Calculated properties

hybrid DFT (HSE06) predicts that orthorhombic Zn₂Br₂ClF (Cmc2₁) has a computed band gap of 4.0 eV.
DFT (r2SCAN) gives monoclinic Ni₄Al₂Ti₉O₂₅ (P2₁/m) a volume of 11 Å³/atom.
r2SCAN+rVV10 predicts that the (1 1 0) face of orthorhombic Cd₂Be₃Se₄S (Cmc2₁) has a surface energy of 0.6 J/m2.
hybrid DFT (HSE06) gives SrSnSi5N8 (Pmn21) a computed band gap of 3.1 eV.
r2SCAN+U gives cubic Ni₂TiO₄ (Fd-3m) a density of 5.23 g/cm³ and an energy above competing phases of 3 meV/atom.
DFT (r2SCAN) predicts that monoclinic NdSm₂Ta₃O₁₂ (P2₁/c) has a volume of 13 Å³/atom.
r2SCAN+rVV10 predicts that the (0 1 0) face of orthorhombic Cs₅Th₄Ir₁₂Si₈B₄ (Cmmm) has a surface energy of 0.1 J/m2.
r2SCAN+rVV10 gives tetragonal Ta₂Co₂GaSb (I-42d) a bulk modulus of 193 GPa.